Calculations on the gas-phase dissociative ionization e⁻ + AlMe3(OMe2) → AlMe3⁺ + Me2O + 2 e⁻ with ωB97M-V//ωB97X-D3(BJ) (remark: not checked against measurements) yield a 0 K thermochemical limit for the reaction of 9.73 eV.

Calculations on the gas-phase dissociative ionization e⁻ + RuCl2(CO)2 → RuCl(CO)2 + Cl⁺ + 2 e⁻ with CCSD(T)//ωB97X-D3(BJ) (remark: not checked against measurements) yield a 0 K thermochemical limit for the reaction of 15.73 eV.

Calculations on the gas-phase dissociative ionization e⁻ + AlCl2(OiPr) → AlCl(OiPr)⁺ (rearranged) + Cl + 2 e⁻ with r2SCAN-D4//ωB97X-D3(BJ) (remark: not checked against measurements) yield a 0 K thermochemical limit for the reaction of 12.06 eV.

Calculations on the gas-phase dissociative electron attachment e⁻ + CFBr2 → CBr2⁻ + F with B2GP-PLYP-D3(BJ)//ωB97X-D3(BJ) (remark: not checked against measurements) yield a 0 K thermochemical limit for the reaction of 2.28 eV.

Calculations on the gas-phase ion-pair formation e⁻ + MgCl(OiPr) → MgCl⁻ + OiPr⁺ (rearranged) + e⁻ with r2SCAN-D4//ωB97X-D3(BJ) (remark: not checked against measurements) yield a 0 K thermochemical limit for the reaction of 8.14 eV.

With CCSD(T)//ωB97X-D3(BJ), we obtain for the gas-phase electron-impact dissociative ionization AlOF2 + e⁻ → O⁺ + AlF2 + 2e⁻ (remark: not checked against measurements) a 0 K thermochemical limit for the reaction of 18.05 eV.

With r2SCAN-D4//ωB97X-D3(BJ), we obtain for the gas-phase ion-pair formation e⁻ + SbH2(NEtMe) → SbH(NEtMe)⁺ + H⁻ + e⁻ (remark: not checked against measurements) a 0 K thermochemical limit for the reaction of 8.50 eV.

Calculations on dissociative electron ionisation of an isolated NbF2Cl3 molecule into NbFCl3⁺, atomic fluorine and 2 outgoing electrons with PBE0-D3(BJ)//ωB97X-D3(BJ) (remark: not checked against measurements) yield a 0 K thermochemical limit for the reaction of 12.50 eV.